Simulation summary

amorphous InGaZnO4 of low density (5.24 g/cm³), O atom (bonded to 2 In, 1 Ga and 1 Zn; to 1 In, 1 Ga and 1 Zn without the defect; 2.62 Å from the defect) at interstitial H (charge -1; as H on metal; nearest metals Ga at 1.5 Å, Ga at 2.8 Å, Zn at 3.0 Å, Ga at 3.1 Å and Zn at 3.7 Å) by r2SCAN (remark: such values missed their lab check; a learned potential made the glass; usually not the lowest form at this charge) => quadrupole coupling C_Q of ¹⁷O 0.88 MHz, field-gradient asymmetry η 0.55
dehydrated a-SiO2 (strained, exposed Si sites, 1.4 free OH nm⁻²), C atom (bonded to 3 C and Ru; one of 3 alike) of intact adsorbed (2,4-dimethylpentadienyl)(ethylcyclopentadienyl)ruthenium, 0.69 nm⁻² coverage by r2SCAN ΔSCF on r2SCAN+rVV10 geometries (remark: not checked against measurements; one small patch, and a learned potential made the glass; the surface is metastable, as it has a lower form) => core-level C 1s binding-energy shift (relative to C bonded to 3 C and Ru in gaseous Ru(EtCp)(dmpd), 1.42, 1.43, 1.50 and 2.23 Å from its heavy neighbours) 1.81 eV, initial-state part of the C 1s shift (relative to C bonded to 3 C and Ru in gaseous Ru(EtCp)(dmpd), 1.42, 1.43, 1.50 and 2.23 Å from its heavy neighbours) 2.44 eV, final-state (screening) part of the C 1s shift (relative to C bonded to 3 C and Ru in gaseous Ru(EtCp)(dmpd), 1.42, 1.43, 1.50 and 2.23 Å from its heavy neighbours) -0.63 eV